{"compound": "amorphous In-Ga oxide (In:Ga = 1:5)", "system": "O atom (bonded to 1 In and 2 Ga; 3.09 Å from the defect) at an O vacancy holding two H (charge 0; as two H on metals; the missing O was bonded to 3 Ga; nearest metals Ga at 1.9 Å, Ga at 1.9 Å, Ga at 2.1 Å, Ga at 3.1 Å and Ga at 3.6 Å)", "method": "r²SCAN", "remark": "not checked against measurements; a learned potential made the glass; with the core hole its sign may differ", "initial-state ΔBE(O 1s) vs. the O mean in the defect-free film [eV]": -0.37, "initial-state contribution to the O 1s binding energy shift, referenced to the same atom with no defect present [eV]": 0.06}
{"compound": "amorphous Ga-Zn-O with Ga:Zn = 2:1", "system": "O atom (bonded to 2 Ga and 2 Zn; 3.64 Å from the defect) at an O vacancy (charge 0; the missing O was bonded to 2 Ga and 1 Zn; nearest metals Zn at 1.6 Å, Ga at 1.7 Å, Ga at 2.4 Å, Ga at 3.1 Å and Ga at 3.2 Å)", "method": "r²SCAN", "remark": "not checked against measurements; a learned potential made the glass; with the core hole its sign may differ", "initial-state ΔBE(O 1s) vs. the O mean in the defect-free film [eV]": 0.28, "initial-state contribution to the O 1s binding energy shift, referenced to the same atom with no defect present [eV]": -0.05}
{"compound": "amorphous Ga-Zn-O with Ga:Zn = 1:5", "system": "O atom (bonded to 4 Zn; 3.28 Å from the defect) at interstitial H (charge -1; as H on metal; nearest metals Zn at 1.7 Å, Ga at 1.8 Å, Zn at 2.2 Å, Zn at 3.0 Å and Zn at 3.1 Å)", "method": "r²SCAN", "remark": "not checked against measurements; a learned potential made the glass; usually not the lowest form at this charge; without the cell's charged background, about 0.2 eV higher per unit of positive charge; with the core hole its sign may differ", "initial-state ΔBE(O 1s) vs. the O mean in the defect-free film [eV]": -0.07, "initial-state contribution to the O 1s binding energy shift, referenced to the same atom with no defect present [eV]": 0.00}
{"compound": "amorphous In-Ga-Zn oxide (In:Ga:Zn = 2:1:1)", "system": "O atom (of a hydroxyl; neighbours Ga at 1.91 Å (which has 4 O), Zn at 2.00 Å (4 O), In at 2.47 Å (7 O); H at 0.981 Å; 0.98 Å from the defect) at interstitial H (charge -1; as a hydroxyl; nearest metals Ga at 2.2 Å, Zn at 2.3 Å, In at 2.4 Å, In at 3.0 Å and In at 3.0 Å)", "method": "r²SCAN", "remark": "not checked against measurements; a learned potential made the glass; it may ionize in a larger cell; metals trap two of the electrons, and in HSE06 such forms are almost never as stable as charge +1; without the cell's charged background, about 0.2 eV higher per unit of positive charge; with the core hole its sign may differ", "initial-state ΔBE(O 1s) vs. the O mean in the defect-free film [eV]": 0.77, "initial-state contribution to the O 1s binding energy shift, referenced to the same atom with no defect present [eV]": 0.38}
{"compound": "amorphous In-Ga-O with In:Ga = 1:2", "system": "O atom (bonded to 2 In and 1 Ga; 2.36 Å from the defect) at an O vacancy (charge +2; the missing O was bonded to 2 In and 1 Ga; nearest metals Ga at 2.0 Å, In at 2.1 Å, In at 2.5 Å, In at 3.0 Å and In at 3.2 Å)", "method": "r²SCAN", "remark": "not checked against measurements; a learned potential made the glass; without the cell's charged background, about 0.2 eV higher per unit of positive charge; with the core hole its sign may differ", "initial-state ΔBE(O 1s) vs. the O mean in the defect-free film [eV]": -0.33, "initial-state contribution to the O 1s binding energy shift, referenced to the same atom with no defect present [eV]": 0.58}
{"compound": "amorphous In-Zn-O with In:Zn = 1:2", "system": "O atom (bonded to 3 In and 2 Zn; 3.30 Å from the defect) at an O vacancy with one H 2.4 Å away (charge -1; as H on metal; the missing O was bonded to 2 In and 2 Zn; the metals nearest to the vacant site are In at 1.8 Å, Zn at 2.2 Å, In at 2.4 Å, Zn at 2.4 Å and Zn at 3.5 Å)", "method": "r²SCAN", "remark": "not checked against measurements; a learned potential made the glass; it may ionize in a larger cell; metals trap two of the electrons, and in HSE06 such forms are almost never as stable as charge +1; without the cell's charged background, about 0.2 eV higher per unit of positive charge; with the core hole its sign may differ", "initial-state ΔBE(O 1s) vs. the O mean in the defect-free film [eV]": 0.01, "initial-state contribution to the O 1s binding energy shift, referenced to the same atom with no defect present [eV]": -0.01}
{"compound": "amorphous In-Zn-O with In:Zn = 1:5", "system": "O atom (bonded to 4 Zn; 3.07 Å from the defect) at interstitial H (charge -1; as a hydroxyl; nearest metals Zn at 2.4 Å, Zn at 2.5 Å, Zn at 2.7 Å, Zn at 2.8 Å and In at 2.8 Å)", "method": "r²SCAN", "remark": "not checked against measurements; a learned potential made the glass; it may ionize in a larger cell; metals trap two of the electrons, and in HSE06 such forms are almost never as stable as charge +1; includes a lasting rearrangement of the glass; without the cell's charged background, about 0.2 eV higher per unit of positive charge; with the core hole its sign may differ", "initial-state ΔBE(O 1s) vs. the O mean in the defect-free film [eV]": -0.02, "initial-state contribution to the O 1s binding energy shift, referenced to the same atom with no defect present [eV]": -0.38}
{"compound": "amorphous In-Ga-Zn oxide (In:Ga:Zn = 1:2:1)", "system": "O atom (bonded to 2 In and 1 Ga; 2.99 Å from the defect) at an O vacancy holding one H (charge +1; as H on metal; the missing O was bonded to 1 In and 2 Ga; nearest metals Ga at 1.6 Å, Ga at 2.8 Å, In at 2.8 Å, In at 2.9 Å and Zn at 3.2 Å)", "method": "r²SCAN", "remark": "not checked against measurements; a learned potential made the glass; without the cell's charged background, about 0.2 eV higher per unit of positive charge; with the core hole its sign may differ", "initial-state ΔBE(O 1s) vs. the O mean in the defect-free film [eV]": 0.15, "initial-state contribution to the O 1s binding energy shift, referenced to the same atom with no defect present [eV]": -0.05}
{"compound": "a-InGaZnO (In:Ga:Zn = 2:1:3)", "system": "O atom (of a hydroxyl; neighbours Ga at 1.95 Å (which has 5 O), In at 2.15 Å (6 O); H at 1.011 Å; 1.01 Å from the defect) at interstitial H (charge -1; as a hydroxyl; nearest metals Ga at 2.3 Å, In at 2.7 Å, Zn at 2.7 Å, In at 2.9 Å and In at 3.0 Å)", "method": "r²SCAN", "remark": "not checked against measurements; a learned potential made the glass; the structure isn't a minimum in HSE06; it may ionize in a larger cell; metals trap two of the electrons, and in HSE06 such forms are almost never as stable as charge +1; without the cell's charged background, about 0.2 eV higher per unit of positive charge; with the core hole its sign may differ", "initial-state ΔBE(O 1s) vs. the O mean in the defect-free film [eV]": 0.56, "initial-state contribution to the O 1s binding energy shift, referenced to the same atom with no defect present [eV]": 0.94}
{"compound": "amorphous Ga-Zn-O with Ga:Zn = 1:2", "system": "O atom (bonded to 4 Zn; 3.58 Å from the defect) at an O vacancy with one H 2.6 Å away (charge -1; as H on metal; the missing O was bonded to 4 Zn; the metals nearest to the vacant site are Zn at 1.5 Å, Zn at 1.6 Å, Zn at 1.8 Å, Zn at 2.1 Å and Zn at 3.5 Å)", "method": "r²SCAN", "remark": "not checked against measurements; a learned potential made the glass; metals trap two of the electrons, and in HSE06 such forms are almost never as stable as charge +1; without the cell's charged background, about 0.2 eV higher per unit of positive charge; with the core hole its sign may differ", "initial-state ΔBE(O 1s) vs. the O mean in the defect-free film [eV]": 0.28, "initial-state contribution to the O 1s binding energy shift, referenced to the same atom with no defect present [eV]": -0.23}
{"compound": "amorphous In-Zn oxide (In:Zn = 2:1)", "system": "O atom (of a hydroxyl; neighbours In at 2.22 Å (which has 6 O), In at 2.25 Å (6 O), In at 2.37 Å (6 O); H at 0.983 Å; 0.98 Å from the defect) at interstitial H (charge +1; as a hydroxyl; nearest metals In at 2.7 Å, In at 2.8 Å, Zn at 2.8 Å, In at 2.9 Å and In at 3.1 Å)", "method": "r²SCAN", "remark": "not checked against measurements; a learned potential made the glass; without the cell's charged background, about 0.2 eV higher per unit of positive charge; with the core hole its sign may differ", "initial-state ΔBE(O 1s) vs. the O mean in the defect-free film [eV]": 0.69, "initial-state contribution to the O 1s binding energy shift, referenced to the same atom with no defect present [eV]": 0.95}
{"compound": "amorphous Ga-Zn-O with Ga:Zn = 1:1", "system": "O atom (bonded to 2 Ga and 2 Zn; 2.90 Å from the defect) at an O vacancy holding one H (charge -1; as H on metal; the missing O was bonded to 1 Ga and 2 Zn; nearest metals Zn at 1.5 Å, Zn at 2.1 Å, Ga at 2.7 Å, Ga at 2.9 Å and Ga at 3.4 Å)", "method": "r²SCAN", "remark": "not checked against measurements; a learned potential made the glass; metals trap two of the electrons; without the cell's charged background, about 0.2 eV higher per unit of positive charge; with the core hole its sign may differ", "initial-state ΔBE(O 1s) vs. the O mean in the defect-free film [eV]": 0.38, "initial-state contribution to the O 1s binding energy shift, referenced to the same atom with no defect present [eV]": -0.07}
{"compound": "amorphous InGaZnO4", "system": "O atom (bonded to 3 In and 1 Zn; 3.13 Å from the defect) at an O vacancy with one H 2.2 Å away (charge -1; as H on metal; the missing O was bonded to 1 In, 1 Ga and 1 Zn; the metals nearest to the vacant site are In at 1.6 Å, Ga at 1.7 Å, Zn at 2.5 Å, Zn at 2.7 Å and Ga at 3.7 Å)", "method": "r²SCAN", "remark": "not checked against measurements; a learned potential made the glass; metals trap two of the electrons, and in HSE06 such forms are almost never as stable as charge +1; without the cell's charged background, about 0.2 eV higher per unit of positive charge; with the core hole its sign may differ", "initial-state ΔBE(O 1s) vs. the O mean in the defect-free film [eV]": 0.28, "initial-state contribution to the O 1s binding energy shift, referenced to the same atom with no defect present [eV]": 0.01}
{"compound": "a-InGaZnO (In:Ga:Zn = 3:2:1)", "system": "O atom (bonded to 2 In, 1 Ga and 1 Zn; 3.36 Å from the defect) at interstitial H (charge +1; as a hydroxyl; nearest metals Ga at 2.4 Å, Zn at 2.4 Å, Zn at 2.6 Å, In at 2.6 Å and In at 2.7 Å)", "method": "r²SCAN", "remark": "not checked against measurements; a learned potential made the glass; without the cell's charged background, about 0.2 eV higher per unit of positive charge; with the core hole its sign may differ", "initial-state ΔBE(O 1s) vs. the O mean in the defect-free film [eV]": -0.08, "initial-state contribution to the O 1s binding energy shift, referenced to the same atom with no defect present [eV]": 0.22}
{"compound": "a-InGaZnO (In:Ga:Zn = 1:3:2)", "system": "O atom (neighbours Zn at 1.98 Å (which has 5 O), In at 2.05 Å (5 O), In at 2.14 Å (6 O), In at 2.21 Å (6 O)), melt-quench model no. 6, without defects", "method": "r²SCAN", "remark": "not checked against measurements; a learned potential made the glass", "initial-state ΔBE(O 1s) vs. the O mean in the defect-free film [eV]": -0.02}
{"compound": "amorphous In-Ga-O with In:Ga = 2:1", "system": "O atom (bonded to 3 In and 1 Ga; 3.24 Å from the defect) at an O vacancy (charge 0; the missing O was bonded to 2 In and 1 Ga; nearest metals Ga at 1.6 Å, In at 2.0 Å, In at 2.6 Å, In at 3.1 Å and In at 3.4 Å)", "method": "r²SCAN", "remark": "not checked against measurements; a learned potential made the glass; with the core hole its sign may differ", "initial-state ΔBE(O 1s) vs. the O mean in the defect-free film [eV]": 0.24, "initial-state contribution to the O 1s binding energy shift, referenced to the same atom with no defect present [eV]": -0.06}
{"compound": "a-InGaZnO (In:Ga:Zn = 3:1:2)", "system": "O atom (bonded to 4 In; 2.68 Å from the defect) at an O vacancy (charge +2; the missing O was bonded to 2 In, 1 Ga and 1 Zn; nearest metals In at 2.0 Å, Ga at 2.1 Å, In at 2.6 Å, Zn at 2.8 Å and Zn at 3.2 Å)", "method": "r²SCAN", "remark": "not checked against measurements; a learned potential made the glass; includes a lasting rearrangement of the glass; without the cell's charged background, about 0.2 eV higher per unit of positive charge; with the core hole its sign may differ", "initial-state ΔBE(O 1s) vs. the O mean in the defect-free film [eV]": 0.33, "initial-state contribution to the O 1s binding energy shift, referenced to the same atom with no defect present [eV]": 0.64}
{"compound": "a-InGaZnO (In:Ga:Zn = 1:3:6)", "system": "O atom (neighbours Ga at 1.94 Å (which has 4 O), Zn at 2.00 Å (5 O), Zn at 2.03 Å (4 O), In at 2.17 Å (5 O); 2.52 Å from the defect) at an O vacancy (charge +2; the missing O was bonded to 1 In, 1 Ga and 2 Zn; nearest metals Ga at 2.2 Å, Zn at 2.2 Å, Zn at 2.3 Å, In at 2.5 Å and Zn at 2.9 Å)", "method": "r²SCAN", "remark": "not checked against measurements; a learned potential made the glass; without the cell's charged background, about 0.2 eV higher per unit of positive charge; with the core hole its sign may differ", "initial-state ΔBE(O 1s) vs. the O mean in the defect-free film [eV]": 0.94, "initial-state contribution to the O 1s binding energy shift, referenced to the same atom with no defect present [eV]": 0.74}
{"compound": "amorphous In-Ga-O with In:Ga = 1:1", "system": "O atom (bonded to 2 In and 1 Ga; 3.83 Å from the defect) at interstitial H (charge -1; as a hydroxyl; nearest metals Ga at 2.3 Å, Ga at 2.6 Å, In at 2.6 Å, Ga at 2.7 Å and In at 2.7 Å)", "method": "r²SCAN", "remark": "not checked against measurements; a learned potential made the glass; metals trap two of the electrons, and in HSE06 such forms are almost never as stable as charge +1; includes a lasting rearrangement of the glass; without the cell's charged background, about 0.2 eV higher per unit of positive charge; with the core hole its sign may differ", "initial-state ΔBE(O 1s) vs. the O mean in the defect-free film [eV]": 0.10, "initial-state contribution to the O 1s binding energy shift, referenced to the same atom with no defect present [eV]": 0.15}
{"compound": "a-InGaZnO (In:Ga:Zn = 1:4:1)", "system": "O atom (bonded to 2 Ga and 2 Zn; 3.02 Å from the defect) at interstitial H (charge -1; as a hydroxyl; nearest metals Zn at 2.4 Å, Ga at 2.5 Å, In at 2.6 Å, Zn at 2.7 Å and Zn at 2.7 Å)", "method": "r²SCAN", "remark": "not checked against measurements; a learned potential made the glass; it may ionize in a larger cell; metals trap two of the electrons, and in HSE06 such forms are almost never as stable as charge +1; without the cell's charged background, about 0.2 eV higher per unit of positive charge; with the core hole its sign may differ", "initial-state ΔBE(O 1s) vs. the O mean in the defect-free film [eV]": 0.19, "initial-state contribution to the O 1s binding energy shift, referenced to the same atom with no defect present [eV]": -0.16}
{"compound": "a-InGaZnO (In:Ga:Zn = 3:1:1)", "system": "O atom (bonded to 2 In, 1 Ga and 1 Zn; 3.22 Å from the defect) at interstitial H (charge +1; as a hydroxyl; nearest metals Ga at 2.4 Å, In at 2.6 Å, Ga at 2.6 Å, In at 2.9 Å and In at 2.9 Å)", "method": "r²SCAN", "remark": "not checked against measurements; a learned potential made the glass; without the cell's charged background, about 0.2 eV higher per unit of positive charge; with the core hole its sign may differ", "initial-state ΔBE(O 1s) vs. the O mean in the defect-free film [eV]": -0.34, "initial-state contribution to the O 1s binding energy shift, referenced to the same atom with no defect present [eV]": 0.04}
{"compound": "a-InGaZnO (In:Ga:Zn = 5:1:3)", "system": "O atom (bonded to 3 In and 1 Zn; 2.44 Å from the defect) at an O vacancy (charge +2; the missing O was bonded to 2 In and 2 Zn; nearest metals In at 2.1 Å, Zn at 2.2 Å, In at 2.6 Å, Zn at 2.8 Å and In at 3.4 Å)", "method": "r²SCAN", "remark": "not checked against measurements; a learned potential made the glass; without the cell's charged background, about 0.2 eV higher per unit of positive charge; with the core hole its sign may differ", "initial-state ΔBE(O 1s) vs. the O mean in the defect-free film [eV]": 0.66, "initial-state contribution to the O 1s binding energy shift, referenced to the same atom with no defect present [eV]": 0.63}
{"compound": "amorphous In-Zn-O with In:Zn = 1:3", "system": "O atom (bonded to 2 In and 2 Zn; 3.90 Å from the defect) (the higher in shift of 2 such) at an O vacancy with one H 4.1 Å away (charge -1; as H on metal; the missing O was bonded to 1 In and 3 Zn; the metals nearest to the vacant site are In at 1.4 Å, Zn at 1.8 Å, Zn at 2.1 Å, Zn at 2.7 Å and Zn at 3.3 Å)", "method": "r²SCAN", "remark": "not checked against measurements; a learned potential made the glass; it may ionize in a larger cell; metals trap two of the electrons, and in HSE06 such forms are almost never as stable as charge +1; without the cell's charged background, about 0.2 eV higher per unit of positive charge; with the core hole its sign may differ", "initial-state ΔBE(O 1s) vs. the O mean in the defect-free film [eV]": 0.16, "initial-state contribution to the O 1s binding energy shift, referenced to the same atom with no defect present [eV]": 0.00}
{"compound": "amorphous In-Zn-O with In:Zn = 1:1", "system": "O atom (bonded to 2 In and 2 Zn; 2.55 Å from the defect) at an O vacancy (charge +2; the missing O was bonded to 4 In; nearest metals In at 2.2 Å, In at 2.3 Å, In at 2.4 Å, In at 2.8 Å and Zn at 3.2 Å)", "method": "r²SCAN", "remark": "not checked against measurements; a learned potential made the glass; without the cell's charged background, about 0.2 eV higher per unit of positive charge; with the core hole its sign may differ", "initial-state ΔBE(O 1s) vs. the O mean in the defect-free film [eV]": -0.13, "initial-state contribution to the O 1s binding energy shift, referenced to the same atom with no defect present [eV]": 0.37}
{"compound": "a-InGaZnO (In:Ga:Zn = 5:1:6)", "system": "O atom (bonded to 1 In and 3 Zn; 2.37 Å from the defect) at an O vacancy with one H 2.1 Å away (charge -1; as H on metal; the missing O was bonded to 2 In and 2 Zn; the metals nearest to the vacant site are In at 1.4 Å, Zn at 2.2 Å, Zn at 2.6 Å, Zn at 2.7 Å and In at 2.7 Å)", "method": "r²SCAN", "remark": "not checked against measurements; a learned potential made the glass; the structure isn't a minimum in HSE06; it may ionize in a larger cell; metals trap two of the electrons, and in HSE06 such forms are almost never as stable as charge +1; without the cell's charged background, about 0.2 eV higher per unit of positive charge; with the core hole its sign may differ", "initial-state ΔBE(O 1s) vs. the O mean in the defect-free film [eV]": 0.13, "initial-state contribution to the O 1s binding energy shift, referenced to the same atom with no defect present [eV]": -0.17}
{"compound": "amorphous In-Ga oxide (In:Ga = 3:1)", "system": "O atom (bonded to 4 In; 2.47 Å from the defect) at an O vacancy holding one H (charge -1; as H on metal; the missing O was bonded to 3 In and 1 Ga; nearest metals In at 1.9 Å, In at 2.0 Å, Ga at 2.1 Å, In at 2.7 Å and Ga at 3.7 Å)", "method": "r²SCAN", "remark": "not checked against measurements; a learned potential made the glass; it may ionize in a larger cell; metals trap two of the electrons, and in HSE06 such forms are almost never as stable as charge +1; without the cell's charged background, about 0.2 eV higher per unit of positive charge; with the core hole its sign may differ", "initial-state ΔBE(O 1s) vs. the O mean in the defect-free film [eV]": 0.48, "initial-state contribution to the O 1s binding energy shift, referenced to the same atom with no defect present [eV]": 0.20}
{"compound": "amorphous Ga-Zn-O with Ga:Zn = 5:1", "system": "O atom (bonded to 2 Ga; to 3 Ga without the defect; 1.61 Å from the defect) at interstitial H (charge +1; as a hydroxyl; nearest metals Ga at 2.3 Å, Ga at 2.4 Å, Ga at 2.5 Å, Ga at 2.6 Å and Ga at 3.4 Å)", "method": "r²SCAN", "remark": "not checked against measurements; a learned potential made the glass; includes a lasting rearrangement of the glass; without the cell's charged background, about 0.2 eV higher per unit of positive charge; with the core hole its sign may differ", "initial-state ΔBE(O 1s) vs. the O mean in the defect-free film [eV]": -0.19, "initial-state contribution to the O 1s binding energy shift, referenced to the same atom with no defect present [eV]": 0.33}
{"compound": "amorphous Ga2O3 (a-Ga2O3)", "system": "O atom (bonded to 3 Ga; 3.44 Å from the defect) at an O vacancy (charge +2; the missing O was bonded to 3 Ga; nearest metals Ga at 1.6 Å, Ga at 2.5 Å, Ga at 2.7 Å, Ga at 3.2 Å and Ga at 3.3 Å)", "method": "r²SCAN", "remark": "not checked against measurements; a learned potential made the glass; without the cell's charged background, about 0.2 eV higher per unit of positive charge; with the core hole its sign may differ", "initial-state ΔBE(O 1s) vs. the O mean in the defect-free film [eV]": 0.58, "initial-state contribution to the O 1s binding energy shift, referenced to the same atom with no defect present [eV]": 0.20}